Calculations on W substituting for Ge in stannite Cu2ZnGeS4 [I-42m] (1 in 4) with LDA (remark: doubtful: the moment doesn't fit the electron count, so bands are partly filled on this k-mesh) yield a net spin moment of the cell of 0.809 μB and a largest spin moment on one atom of 0.549 μB.
With PBEsol, we obtain for a carbon dopant on a nitrogen site in InAl2NP2 [I-4m2, No. 119] (on 1 of 5 sublattice sites) a net spin moment of the cell of 0.989 μB and a largest spin moment on one atom of 0.371 μB.
With WC, we obtain for a germanium dopant on an aluminum site in LiAlSi2O6 [C222, No. 21] (on 1 of 4 sublattice sites) a net spin moment of the cell of 1 μB and a largest spin moment on one atom of 0.221 μB.
Calculations on a neutral hydrogen vacancy in Li2SrAsH [Cmcm, No. 63] (supercell size: 40 atoms) with PBEsol yield a net spin moment of the cell of 1 μB and a largest spin moment on one atom of 0.058 μB.
With PBEsol, we obtain for Ga substituting for Cu in CuInTe2 [I-42d] (1 in 8) (remark: doubtful) a net spin moment of the cell of 0.183 μB and a largest spin moment on one atom of 0.025 μB.
With LDA+U, we obtain for an iron dopant on a zinc site in cubic zinc peroxide (Fe doping level: 25%) a net spin moment of the cell of 0.003 μB and a largest spin moment on one atom of 2.494 μB.
Calculations on a neutral scandium vacancy (site 3 of 3) in Sc2GeO5 [C2/c, No. 15] (supercell size: 48 atoms) with optB88-vdW yield a net spin moment of the cell of 3 μB and a largest spin moment on one atom of 0.621 μB.
Calculations on a cobalt dopant on a zirconium site in zirconium pentatelluride [Cmcm, No. 63] (on 1 of 6 sublattice sites) with r2SCAN+rVV10 (remark: doubtful: the moment doesn't fit the electron count, so bands are partly filled on this k-mesh) yield a net spin moment of the cell of 3.5 μB and a largest spin moment on one atom of 2.233 μB.
With r2SCAN+rVV10, we obtain for V substituting for Zn in ZnTe [F-43m] (1 in 16) a net spin moment of the cell of 3 μB and a largest spin moment on one atom of 2.664 μB.
Calculations on a platinum dopant on a germanium site in gamma-magnesium orthogermanate (on 1 of 8 sublattice sites) with MS-B86bl yield a net spin moment of the cell of 2 μB and a largest spin moment on one atom of 1.063 μB.
With PBEsol+U, we obtain for Bi substituting for Sr in Ruddlesden-Popper Sr2TiO4 [I4/mmm] (1 in 10) (remark: doubtful) a net spin moment of the cell of 0.125 μB and a largest spin moment on one atom of 0.025 μB.
Calculations on an antimony dopant on a selenium site (next to 3 Mo) in WMoS2Se2 [P3m1, No. 156] (on 1 of 8 sublattice sites) with rev-vdW-DF2 (remark: doubtful: the moment doesn't fit the electron count, so bands are partly filled on this k-mesh) yield a net spin moment of the cell of 0.764 μB and a largest spin moment on one atom of 0.092 μB.